{"formula": "cubic O1 Sc6 Tl2", "sg": "Fm3̄m, No. 225", "xc": "r2SCAN", "mass that the first step takes up as Mg [%]": 3.5}
{"formula": "Hf2Si", "sg": "P6222", "xc": "r2SCAN", "net magnetic moment [μB/atom]": 0.00}
{"formula": "SrRuO₃(010) [Pnma]/CaSnO₃(010) [Pnma]", "xc": "r²SCAN+rVV10", "shortest distance across [Å]": 1.97, "interface dipole [eV]": 1.53}
{"formula": "Ca₂N/1L-HfS₂", "xc": "r²SCAN+rVV10", "remark": "the sheet didn't stay whole", "unrelaxed work of separation [J/m²]": 2.18, "spacing [Å]": 2.24, "work function of the contact [eV]": 3.59, "change of vacuum level on adding the sheet [eV]": 1.36}